Si(100)(2×1) with 0.5 ML OH and 0.5 ML H paired on each dimer, with OH confined to one side of the row, C atom (in a molecule with no bond to the surface; bonded to 3 H and O) of intact adsorbed SiMe3(OMe), coverage 0.85 per nm²; HSE06 ΔSCF on r²SCAN+rVV10 geometries (remark: its lab check passed, but had no case like this; the surface is metastable, as it has a lower form); C 1s BE (vs. E_vac of the adsorbate-free surface, one-point calibration to experiment): 291.86 eV
molybdenum-doped rutile GeO2 (P42/mnm), 2.08% Ge-site substitution, 7.5×10²⁰ cm⁻³, periodic array of neutral dopants, at the undoped r2SCAN lattice, no spin-orbit coupling; TASK on r²SCAN geometries (remark: not checked against measurements); energy shift of the top of the valence band on doping, with the cores of the host atoms lined up: -0.010 eV; retained spectral weight at the valence band maximum (VBM): 100 %; Mo character of the VBM: 0.0 %; energy of the minority-spin valence band edge relative to the majority-spin edge: 0.002 eV; host-core-aligned shift of the conduction band minimum (CBM) with doping: 0.095 eV; Bloch character retained by the conduction band edge: 97 %